Simulation summary

With DFT-r2SCAN, we obtain for Hf2Co2Ga in P4/mbm, tetragonal a largest on-site spin moment (sphere-integrated) of 1.22 μ_B, an average spin splitting in the highest 1 eV of occupied states of 0.062 eV, an average spin splitting within 1 eV above the conduction band minimum of 0.075 eV, a largest transport spin polarization of 6 % and an energy difference E_non-AM − EAM between the most stable non-altermagnetic and altermagnetic orders of 4.4 meV per magnetic atom.
Calculations on RbCeS2 in R-3m, rhombohedral with DFT-HSE06 yield a theoretical lowest direct bandgap of 2.98 eV.
With DFT-r2SCAN, we obtain for In2Nb3Cl9 in C2/m, monoclinic a mean Bader effective charge QB of In of 0.81 e, a mean Bader effective charge QB of Nb of 1.39 e and a mean Bader effective charge QB of Cl of -0.64 e.
Calculations on ferroelectric thiourea (thiocarbamide) with r2SCAN+rVV10 yield a me* (DOS) of 2.9 m_0, a conduction band effective density of states Nc at 300 K of 1.2e+20 cm⁻³, an energy separation between the two lowest conduction bands of 0.23 eV, a hole effective mass mh* of 1.7 m_0, a hole density-of-states effective mass of 2.9 m_0 and an effective density of states for holes at T = 300 K of 1.2e+20 cm⁻³.
With r2SCAN+rVV10, we obtain for YAgP2Se6 in P-31c, trigonal a Vzz at the Se nucleus of 44.5 ×10²¹ V/m² and a Se quadrupolar asymmetry parameter ηQ of 0.13.
Calculations on CsAg2LaBr6 in C2/m, monoclinic with r2SCAN+rVV10 yield a DOS-weighted average of E − E_VBM over occupied La 4f states of -1.46 eV, a number of electrons in occupied 4p states per Br atom of 5.5 and a DOS-weighted average of E − E_VBM over occupied Br 4p states of -2.12 eV.
Calculations on Sc4Pd5Zn in P4/mmm with DFT-r2SCAN yield a Sc-3d N(EF) per eV per Sc atom of 0.62, a Pd-4d N(EF) per eV per Pd atom of 0.17 and a Zn-3d N(EF) per eV per Zn atom of 0.004.
With DFT-r2SCAN, we obtain for Sr3Ga2NbO9 in P-3m1, trigonal a net magnetic moment μ of 0.00 Bohr magnetons per atom.
With DFT-r2SCAN, we obtain for CoZnSn in Cmcm, orthorhombic an elastic constant C11 of 195 GPa, an elastic constant C12 of 64.1 GPa, an elastic constant C13 of 93.9 GPa, an elastic constant C22 of 200 GPa, an elastic constant C23 of 67.3 GPa and an elastic constant C33 of 155 GPa.
With r2SCAN + SOC, we obtain for Ba5Zr2N6 in C2/c, monoclinic a hole-band spin splitting of 0.00 meV, a k-linear spin-splitting coefficient of the valence band of 0.00 eV Å, a SOC-induced conduction-band spin splitting of 0.00 meV and a coefficient α of the linear-in-k spin splitting in the conduction band of 0.00 eV Å.
With r2SCAN shifted to the HSE06 gap, we obtain for LiNbAs2O7 in P1 an index of refraction at 589 nm along a principal axis tilted 42° from b of 1.87, a refractive index for 589 nm light polarised at an angle of 26° to the a-axis of 2.00 and a 589 nm refractive index for polarization 47° off the c-axis of 2.06.
With r2SCAN+rVV10 shifted to the HSE06 gap, we obtain for C10H17N5O5 in P21, monoclinic a refractive index extrapolated to infinite wavelength of 1.64, an electronic contribution to the dielectric constant of 2.68, an optical constant n at 589 nm of 1.66, a Δn (long-wavelength limit) of 0.045, a 589 nm birefringence of 0.048 and an Abbe number of 44.